Crystal; Space group; Case; Method; Result
Ga₃Cu₂La; No. 191; biaxial ε∥ = -1.6%, (10-10) plane; DFT (r2SCAN); "lattice constant c 4.037 Å; ρ 7.744 g cm⁻³; mean distance to the closest neighbouring atom 2.638 Å; shortest Cu–neighbor distance in the first coordination shell 2.533 Å; d_max from Cu to its first coordination shell 2.585 Å; strain perpendicular to the (10-10) plane 1.540 %"
ZnRu₃; No. 187; biaxial ε∥ = +1%, (10-10) plane; DFT (r2SCAN); "lattice constant c 8.602 Å; ρ 11.11 g cm⁻³; mean distance to the closest neighbouring atom 2.628 Å; shortest Zn–neighbor distance in the first coordination shell 2.709 Å; d_max from Zn to its first coordination shell 2.741 Å; strain perpendicular to the (10-10) plane -0.582 %"